the (101) Hf$_5$O$_2$N$_5$ surface (C2/m, #12) was studied in DFT-r2SCAN, where its surface energy equals 1.49 J/m².
A (114) slab of potassium hafnium oxide (K$_2$HfO$_3$) (Immm, #71) was studied in r2SCAN+rVV10, where its surface energy equals 0.49 J/m².
Within r2SCAN+U+rVV10, a (0001) slab of lead manganese oxide (Pb$_2$Mn$_3$O$_8$) (R$\bar{3}$m, #166) is found to have a surface energy of 0.20 J/m².
Within DFT-r2SCAN, the (103) surface of LaCuAl3 (I4mm) is found to have a surface energy of 1.42 J/m².
A (023) slab of yttrium bismuth sulfide (Y$_4$BiS$_2$) (Cmcm, #63) was studied in r2SCAN+rVV10, where its surface energy equals 1.06 J/m².
A (101) slab of Ba$_4$TiBi$_4$ intermetallic (P$\bar{4}$2$_1$c, #114) was studied in r2SCAN+rVV10, where its surface energy equals 0.48 J/m².
Within r2SCAN+U+rVV10, a (110) slab of CuReO$_4$ (copper(I) perrhenate) (Pnma, #62) is found to have a surface energy of 0.37 J/m².
A (110) slab of LaNi$_4$Rh intermetallic (Cmmm, #65) was studied in DFT-r2SCAN, where its surface energy equals 1.87 J/m².
Within DFT-r2SCAN, the (001) surface of TaNbSn (P4/nmm) is found to have a surface energy of 0.79 J/m².
A (01$\bar{1}$2) slab of hafnium nitride (Hf$_3$N$_2$) (R3m, #160) was studied in DFT-r2SCAN, where its surface energy equals 2.15 J/m².
Within r2SCAN+U+rVV10, a (110) slab of Cu$_3$O$_2$(BO$_3$) (P2$_1$/c, #14) is found to have a surface energy of 0.93 J/m².
the (102) BiZnO$_2$F surface (P4mm, #99) was studied in r2SCAN+rVV10, where its surface energy equals 0.90 J/m².
A (110) slab of ZnO (zinc oxide) (Cmmm, #65) was studied in DFT-r2SCAN, where its surface energy equals 0.83 J/m².
Within DFT-r2SCAN, the (013) Sr$_{23}$SiO$_{24}$ surface (Cm, #8) (remark: may be polar) is found to have a surface energy of 0.59 J/m².
The (0001) surface of Sc6IrO12 (R-3) was studied in DFT-r2SCAN, where its surface energy equals 0.92 J/m².
A (114) slab of CaPd$_9$Hg$_2$ intermetallic (I4/mmm, #139) was studied in DFT-r2SCAN, where its surface energy equals 1.23 J/m².